Ga8Pd4Y [C2/m], neutral gallium vacancy defect (14-fold site), 26-site supercell
functional: rMS-RPBEl
electronic DOS in a window of about ±0.4 eV centered on the Fermi energy: 0.369 states/eV per atom

BaGaGeH [P3m1], (11-20) surface, 4.3 Å film
functional: r²SCAN
electron affinity: 2.9 eV

Ga6S2SeTe3 [Cm], nanosheet, 1L
functional: r2SCAN+D3(BJ)
remark: doubtful
ionization potential: 5.5 eV

CV3(010) slab [Pnma], 16.4 Å slab
functional: GGA-PBEsol
WF: 4.0 eV

Bi2Sb2S3Te3 [Pm], sheet, 2 layers
functional: rVV10
ionization potential: 5.4 eV

Al3As3Ga2Sb2(100) slab [I-4m2], 6.2 Å slab
functional: GGA-PBEsol
WF: 4.9 eV

Ti5Ni7 [P-3m1]
functional: HSE
theoretical band-gap energy: 0.0 eV

TiMoGe2Si2 [F222]
functional: HSE
theoretical band-gap energy: 0.0 eV

ordered Ta0.375Nb0.625 [P4/mmm]
functional: GGA-PBEsol
enthalpy of formation: 0.0 eV per atom

TiCu5 [F-43m], neutral Ti vacancy, 24-atom cell
functional: TM
remark: doubtful: the average over energy may be far from the value at the Fermi level itself, and can even change the other way
electronic DOS in a window of about ±0.4 eV centered on the Fermi energy: 0.590 states/eV per atom

AlCoTi [I4mm]
functional: r²SCAN
electronic DOS in a window of about ±0.4 eV centered on the Fermi energy: 0.890 states/eV per atom

Rh3Ta4 [P6/mmm], neutral rhodium vacancy defect, supercell of 28 atoms, under rhodium-rich conditions
functional: r2SCAN+SOC
remark: doubtful: it includes the strain energy of another functional's geometry
E_f: 3.3 eV

Hf4N4TiV [Cm]
functional: SevenNet-0 (machine-learned potential)
speed of sound (shear waves, polycrystal): 2.586 km s⁻¹
θD^el: 367.4 K

Ag4SbSn(110) slab [P4/mmm], 10.5 Å slab
functional: GGA-PBEsol
specific surface energy: 0.5 J m⁻²

InSbSn(11-20) slab [P6_3mc], 8.5 Å slab
functional: DFT-LDA
remark: doubtful: it includes the strain energy of another functional's geometry
specific surface energy: 0.5 J m⁻²

Ti5TaCo4 [P4/mmm], (110) surface, 8.3 Å film
functional: GGA-PBEsol
specific surface energy: 2.1 J m⁻²